{"compound": "the gas-phase dissociation SnH2(NMe3) → SnH2 + NMe3", "method": "B2GP-PLYP-D3(BJ)//ωB97X-D3(BJ)", "remark": "not checked against measurements", "bond dissociation energy D_0 [eV]": 1.11}
{"compound": "gas-phase dissociation GaF3(NHMe2) → GaF2(NHMe2) + F", "method": "ωB97M-V//ωB97X-D3(BJ)", "remark": "not checked against measurements", "bond dissociation energy D_0 [eV]": 5.66}
{"compound": "cleavage of the O₂–SiH₃ bond in gas-phase SiH₃OO", "system": "parent molecule: silylperoxyl radical", "method": "PBE0-D3(BJ)//ωB97X-D3(BJ)", "remark": "not checked against measurements", "bond dissociation energy D_0 [eV]": 1.86}
{"compound": "cleavage of the CFCl–Br bond in gas-phase CFClBr", "method": "ωB97M-V//ωB97X-D3(BJ)", "remark": "not checked against measurements", "bond dissociation energy D_0 [eV]": 1.73}
{"compound": "gas-phase dissociation AlMe3(PMe3) → AlMe3 + PMe3", "method": "PBE0-D3(BJ)//ωB97X-D3(BJ)", "remark": "not checked against measurements", "bond dissociation energy D_0 [eV]": 1.01}
{"compound": "gas-phase dissociation EtCHO → C2H5 + HCO", "system": "parent molecule: propanal", "method": "r²SCAN-D4//ωB97X-D3(BJ)", "remark": "not checked against measurements", "bond dissociation energy D_0 [eV]": 3.26}
{"compound": "dimer-to-monomer reaction (LiCl)2 → LiCl + LiCl in the vapor phase", "method": "B2GP-PLYP-D3(BJ)//ωB97X-D3(BJ)", "remark": "not checked against measurements", "bond dissociation energy D_0 [eV]": 2.22}
{"compound": "the gas-phase dissociation ZnMeBr → ZnMe + Br", "method": "r²SCAN-D4//ωB97X-D3(BJ)", "remark": "not checked against measurements", "bond dissociation energy D_0 [eV]": 4.13}
{"compound": "gas-phase dissociation InH(NMe2)2 → InH(NMe2) + NMe2", "method": "ωB97M-V//ωB97X-D3(BJ)", "remark": "not checked against measurements", "bond dissociation energy D_0 [eV]": 2.50}
{"compound": "gas-phase dissociation SiH(NsBu2) → Si(NsBu2) + H", "method": "B2GP-PLYP-D3(BJ)//ωB97X-D3(BJ)", "remark": "not checked against measurements", "bond dissociation energy D_0 [eV]": 3.17}
{"compound": "the gas-phase dissociation BCl3(thf) → BCl2(thf) + Cl", "system": "thf: tetrahydrofuran", "method": "r²SCAN-D4//ωB97X-D3(BJ)", "remark": "not checked against measurements", "bond dissociation energy D_0 [eV]": 4.81}
{"compound": "cleavage of the SbBr₂–Cl bond in gas-phase SbClBr₂", "method": "B2GP-PLYP-D3(BJ)//ωB97X-D3(BJ)", "remark": "not checked against measurements", "bond dissociation energy D_0 [eV]": 3.25}
{"compound": "the gas-phase dissociation Al(SiH3)Cl2 → AlCl2 + SiH3", "method": "ωB97M-V//ωB97X-D3(BJ)", "remark": "not checked against measurements", "bond dissociation energy D_0 [eV]": 3.07}
{"compound": "cleavage of the Mo(CO)₂–Cl bond in gas-phase MoCl(CO)₂", "method": "B2GP-PLYP-D3(BJ)//ωB97X-D3(BJ)", "remark": "not checked against measurements; a ground state's spin is unsure", "bond dissociation energy D_0 [eV]": 4.17}
{"compound": "gas-phase dissociation Nb(NtBu)F3 → Nb(NtBu)F2 + F", "method": "ωB97M-V//ωB97X-D3(BJ)", "remark": "not checked against measurements", "bond dissociation energy D_0 [eV]": 6.15}
{"compound": "gas-phase dissociation 1,3-C4F6 → CF2CFCFCF + F", "system": "parent molecule: hexafluoro-1,3-butadiene", "method": "r²SCAN-D4//ωB97X-D3(BJ)", "remark": "not checked against measurements", "bond dissociation energy D_0 [eV]": 5.36}